Calculated properties

We ran r2SCAN+SOC on a (110)-oriented Y<sub>3</sub>AlN surface (Cmcm, No. 63) (13.6 Å film) and found that its density of states within about 0.4 eV of the Fermi level is 0.706 states/eV per atom.
We ran DFT (r2SCAN) on a substitutional Ga impurity at the Zn site (Ga<sub>Zn</sub>) (site 1 of 3) in Mg<sub>3</sub>La<sub>2</sub>Zn<sub>3</sub> (R3m, No. 160) (1 in 12) and found that its density of states within about 0.4 eV of the Fermi level is 0.408 states/eV per atom.